Calculated properties

Within LAK + Boltzmann transport with a constant mean free path, ZrRhGa (No. 189) (geometry optimized at the r²SCAN level) (remark: not checked against measurements) is found to have a Δρ$_⊥$/ρ$_0$ (orbital, averaged over three axes, Bλ = 100 T·nm) of 1.3 %, a Δρ$_⊥$/ρ$_0$ (orbital, averaged over three axes, Bλ = 1000 T·nm) of 40 %, a three-axis-averaged longitudinal orbital magnetoresistance at Bλ = 100 T·nm of 0.47 % and a three-axis-averaged longitudinal orbital magnetoresistance at Bλ = 1000 T·nm of 11 %.
Within PBEsol on HSE06 geometries, the Al$_\text{Si}$–C$_\text{i}$ pair in diamond cubic silicon (No. 227) (charge 0, spin 1/2, about C2v symmetry, nucleus: Si with 3 Si at 2.33 to 2.34 Å and 1 Al at 2.35 Å, 3.51 Å from the atom with the most spin, mean of 2 alike) is found to have a site spin magnetisation (Voronoi-cell integration) of 0.030 electrons.
Within LAK ΔSCF on r²SCAN geometries, an In atom (neighbours O at 2.10, 2.14, 2.18 and 2.27 Å; H at 1.90 Å; nearest metal In at 3.27 Å; 1.9 Å from the defect) at an O vacancy holding one H (charge +1; as H on metal; the missing O was bonded to 3 In; nearest metals In at 2.1 Å, In at 2.2 Å, In at 2.3 Å, In at 3.5 Å and In at 3.8 Å) in a-In–Ga–Zn–O with cation ratio In:Ga:Zn = 10:1:1 (remark: not checked against measurements; a learned potential made the glass; without the cell's charged background, about 0.2 eV higher per unit of positive charge) is found to have an In 3d BE shift vs. mean In BE of the defect-free film of 0.46 eV.
Within r²SCAN-D4//ωB97X-D3(BJ), the dissociation of RuH$_2$Cl$_2$ into RuH$_2$Cl and Cl in the gas phase (remark: not checked against measurements; a species has a lower, rearranged form) is found to have a ΔE$_{diss}$(0 K) of 4.06 eV.
GaN (P63mc) with Ge on 1.39% of the N sites (6.1×10²⁰ cm⁻³) (periodic array of neutral dopants, at the undoped r2SCAN lattice, no spin-orbit coupling) was studied in TASK on r²SCAN geometries (remark: not checked against measurements; one dopant per cell can't show mixed charge states), where its free-carrier-to-dopant ratio n$_{free}$/N$_{dop}$ (carriers in host bands) equals 0.00.
The reaction Al(NH3)2* + 3 F* → Al vacancy + AlF3(NH3)2(g) at a top Al atom (originally bonded to 5 F) on alpha-AlF$_3$ (01$\bar{1}$2), 5-fold coordinated site (surface unit cell of 1.92 nm²) was studied in HSE06-D3(BJ)//r²SCAN+rVV10 (remark: not checked against measurements; a state may be metastable), where its energy required for desorption of the etch product equals 4.49 eV.
a (001)-oriented SrIrO$_3$/P4mm-PbZr$_{0.5}$Ti$_{0.5}$O$_3$/SrIrO$_3$ heterostructure with SrO-terminated electrodes under short-circuit boundary conditions (17 cation planes thick, ending in (Zr,Ti)O2, ordered alloy, cubic perovskite SrIrO3 strained to fit the film, abrupt single-domain model, at the interface that the polarization points toward) was studied in r²SCAN+rVV10 (remark: not checked against measurements), where its Ti(film)–O(electrode) contacts per unit interface area equals 3.1 per nm², its smallest interatomic separation between film-side Ti and electrode-side O equals 1.79 Å, its ⟨d⟩ of Ti(film)–O(electrode) contacts equals 1.79 Å, its Zr(film)–O(electrode) contacts per unit interface area equals 3.1 per nm², its smallest interatomic separation between film-side Zr and electrode-side O equals 1.96 Å and its ⟨d⟩ of Zr(film)–O(electrode) contacts equals 1.96 Å.
Within LAK on r²SCAN geometries, a Zn atom (bonded to 4 O at 1.92 to 2.00 Å) in amorphous In-Ga-Zn oxide (In:Ga:Zn = 3:1:2) (defect-free, quenched sample 5) (remark: such values missed their lab check; a learned potential made the glass) is found to have a ⁶⁷Zn C_Q of 24.8 MHz.
polar orthorhombic (Pca21) Hf0.5Zr0.5O2 with Er on 6.25% of the cation sites and compensating vacancies on 1.56% of the O sites ((111) film at +2% biaxial strain, one quasi-random Hf15Zr15Er2O63 cell) was studied in LDA (remark: not checked against measurements), where its cell parameter a equals 5.242 Å, its lattice parameter b equals 5.053 Å and its c lattice parameter equals 5.075 Å.
Within a mean-field microkinetic model on RPBE//rev-vdW-DF2 (worse than guessing on published processes), thermal ALD of TaSi2 on Si-terminated TaSi2(10-12) from TaBr5, then SiHCl3, then H2 (doses: 10 Pa for 2 s then 100 Pa for 10 s then 100 Pa for 10 s, with 5 s purges) (remark: this model missed its lab check; some by-products' volatility is assumed; saturation is unsure, as dense layers rebuild the surface; no growth of TaSi2; that may be false, as this functional puts deposition too far uphill) is found to have a net areal density of Si atoms added per cycle at 100 °C of 0.00 atoms/nm², a net areal density of Ta atoms added per cycle at 100 °C of 0.00 atoms/nm², a net areal density of Si atoms added per cycle at 200 °C of 0.00 atoms/nm², a net areal density of Ta atoms added per cycle at 200 °C of 0.00 atoms/nm², a net areal density of Si atoms added per cycle at 400 °C of 0.029 atoms/nm² and a net areal density of Ta atoms added per cycle at 400 °C of 0.049 atoms/nm².
Within LAK, stage-1 rubidium graphite (crystal structure from r²SCAN, cell edges a, b, c in order of increasing length) is found to have a mean Fermi velocity v$_F$ of 7.16 ×10⁵ m/s.
Fe$_\text{Al}$ in sapphire (aluminium oxide) was studied in r²SCAN, where its on-site magnetic moment of Fe in the +1 charge state, integrated over the PAW sphere equals 1.84 Bohr magnetons, its on-site magnetic moment of Fe in the 0 charge state, integrated over the PAW sphere equals 4.12 Bohr magnetons, its on-site magnetic moment of Fe in the -1 charge state, integrated over the PAW sphere equals 3.59 Bohr magnetons and its on-site magnetic moment of Fe in the -2 charge state, integrated over the PAW sphere equals 2.78 Bohr magnetons.